Calculated properties

crystal; symmetry; case; method; result; measured
palmierite-type strontium orthovanadate; -; (10-10) in-plane biaxial strain of +3%; r²SCAN; "lowest optical-branch frequency at the BZ center (negative for an imaginary mode) -78.38 cm⁻¹; one-third of the trace of the high-frequency dielectric tensor 3.534; mean long-wavelength refractive index 1.880"; -
rubidium tantalum manganese fluoride (Rb2TaMnF6); Fm-3m; -; r²SCAN; lowest optical-branch frequency at the BZ center (negative for an imaginary mode) -37.79 cm⁻¹; -
sodium cadmium chloride (Na2CdCl4); Cmmm; -; PBEsol+D3(BJ); "lowest optical-branch frequency at the BZ center (negative for an imaginary mode) 61.62 cm⁻¹; one-third of the trace of the high-frequency dielectric tensor 2.895; mean long-wavelength refractive index 1.702"; -
RbCaSbI6; P312; -; MACE-MPA-0 (machine-learned potential); lowest optical-branch frequency at the BZ center (negative for an imaginary mode) 19.79 cm⁻¹; -
Cd4Hg2S4TeSe; P1; -; GGA-PBEsol; lowest optical-branch frequency at the BZ center (negative for an imaginary mode) 27.46 cm⁻¹; -
Sr2Nb2O7; Cmc21; -; r²SCAN; "lowest optical-branch frequency at the BZ center (negative for an imaginary mode) 49.12 cm⁻¹; one-third of the trace of the high-frequency dielectric tensor 4.357; mean long-wavelength refractive index 2.087"; refractive index 2.17 (at 589 nm, greatest principal value)
zinc-blende boron monophosphide; -; uniaxially strained by -2% along [110]; GGA-PBEsol; "lowest optical-branch frequency at the BZ center (negative for an imaginary mode) 812.1 cm⁻¹; one-third of the trace of the high-frequency dielectric tensor 9.346; mean long-wavelength refractive index 3.057"; "unstrained BP (F-43m): refractive index 3.34 (at 458 nm, 298 K, Brewster angle); unstrained BP (zinc-blende, F-43m): electronic permittivity 8.2"
magnesium silver tin sulfide (MgAg2SnS4); P-42m; -; PET-OMat-S (machine-learned potential); lowest optical-branch frequency at the BZ center (negative for an imaginary mode) 25.78 cm⁻¹; -
Ge3Si7; R3m; -; r²SCAN; lowest optical-branch frequency at the BZ center (negative for an imaginary mode) 66.11 cm⁻¹; -
Sc4AsSb2Bi; P2/m; -2.4% biaxial strain in the (001) plane; r²SCAN; lowest optical-branch frequency at the BZ center (negative for an imaginary mode) 71.81 cm⁻¹; -
SrMg2Y intermetallic; Fm-3m; -; DFT-LDA; lowest optical-branch frequency at the BZ center (negative for an imaginary mode) 120.4 cm⁻¹; -
Mg3HgTe4; P-43m; -; GGA-PBEsol; lowest optical-branch frequency at the BZ center (negative for an imaginary mode) 30.32 cm⁻¹; -
cobalt nickel germanide (Co2NiGe2); R3m; -; PET-OMat-S (machine-learned potential); lowest optical-branch frequency at the BZ center (negative for an imaginary mode) 117.4 cm⁻¹; -
NbNiPt intermetallic; C2/c; (001) in-plane biaxial strain of +3%; r²SCAN; lowest optical-branch frequency at the BZ center (negative for an imaginary mode) 82.79 cm⁻¹; -
yttrium zirconium antimonide (YZrSb2); R-3m; -; GGA-PBEsol; lowest optical-branch frequency at the BZ center (negative for an imaginary mode) 128.1 cm⁻¹; -
TaPt5 intermetallic; Cmmm; under an applied pressure of 2 GPa; r²SCAN; lowest optical-branch frequency at the BZ center (negative for an imaginary mode) 93.72 cm⁻¹; -
Y2C electride; R-3m; +0.8% biaxial strain in the (0001) plane; r²SCAN; lowest optical-branch frequency at the BZ center (negative for an imaginary mode) 127.0 cm⁻¹; -
YGaSe2; R-3m; -; r²SCAN; lowest optical-branch frequency at the BZ center (negative for an imaginary mode) 62.21 cm⁻¹; -
NbAg4; I4/m; -; r²SCAN; lowest optical-branch frequency at the BZ center (negative for an imaginary mode) 112.7 cm⁻¹; -
SmOsGe3; I4mm; -; PET-OMat-S (machine-learned potential); lowest optical-branch frequency at the BZ center (negative for an imaginary mode) 77.69 cm⁻¹; -
MgSc3Ag2 intermetallic; P4/mmm; -; r²SCAN; lowest optical-branch frequency at the BZ center (negative for an imaginary mode) 73.68 cm⁻¹; -
wolframite-type scandium orthotantalate; -; +2% [100] uniaxial strain, lateral dimensions fixed; GGA-PBEsol; "lowest optical-branch frequency at the BZ center (negative for an imaginary mode) 109.3 cm⁻¹; one-third of the trace of the high-frequency dielectric tensor 5.109; mean long-wavelength refractive index 2.260"; -
AgCuAl6 intermetallic; Fm-3m; -; PET-OMAD-S (machine-learned potential); lowest optical-branch frequency at the BZ center (negative for an imaginary mode) 74.68 cm⁻¹; -
Zr3Au2In intermetallic; P4/mmm; -; PET-OMat-S (machine-learned potential); lowest optical-branch frequency at the BZ center (negative for an imaginary mode) 56.29 cm⁻¹; -
Al4 As3 P1; P-4m2; (001) in-plane biaxial strain of +2%; r²SCAN; "lowest optical-branch frequency at the BZ center (negative for an imaginary mode) 92.44 cm⁻¹; Tr(κ_L)/3 at 300 K 56.05 W/m-K; lattice thermal conductivity κ_⊥ (normal to c) at 300 K 62.51 W/m-K; κ_L along the c axis at 300 K 43.13 W/m-K; isotopically pure lattice thermal conductivity κ_pure at 300 K, averaged over x, y and z 56.05 W/m-K"; -
Nb8AsP7; Cmm2; at 6 GPa; SevenNet-0 (machine-learned potential); lowest optical-branch frequency at the BZ center (negative for an imaginary mode) 70.35 cm⁻¹; -
HfTiGe4; Amm2; +2.4% biaxial strain in the (001) plane; PET-OMat-S (machine-learned potential); lowest optical-branch frequency at the BZ center (negative for an imaginary mode) 83.17 cm⁻¹; -
zinc-blende mercury(II) selenide; -; (110) in-plane biaxial strain of +1%; r²SCAN; lowest optical-branch frequency at the BZ center (negative for an imaginary mode) 111.6 cm⁻¹; -
LaPd2; Fd-3m; -; GGA-PBEsol; lowest optical-branch frequency at the BZ center (negative for an imaginary mode) 45.83 cm⁻¹; -
Cs5CuO2Te; P4/mmm; at 1.5 GPa; r2SCAN+D3(BJ)-ATM; lowest optical-branch frequency at the BZ center (negative for an imaginary mode) 33.28 cm⁻¹; -
TaW4; R-3m; +1% biaxial strain in the (11-20) plane; r²SCAN; lowest optical-branch frequency at the BZ center (negative for an imaginary mode) 161.8 cm⁻¹; -
S2 Sc2 Se1; Immm; -; r²SCAN; "lowest optical-branch frequency at the BZ center (negative for an imaginary mode) 78.30 cm⁻¹; Tr(κ_L)/3 at 300 K 10.35 W/m-K; isotopically pure lattice thermal conductivity κ_pure at 300 K, averaged over x, y and z 10.49 W/m-K"; -